DFT results

Task: estimate the r2SCAN+rVV10 result for the reaction WF5* → WF4* + F* (further dissociation; following WF6 → WF5* + F*; the grafted W is bonded to five Co of the surface) on Co(0001) clean surface (0.84 nm² cell).
Answer: Bader charge of the reacting Co atom at the transition state -0.34 e, Bader charge of the reacting W atom at the transition state 2.40 e and Bader charge of the reacting F atom at the transition state -0.72 e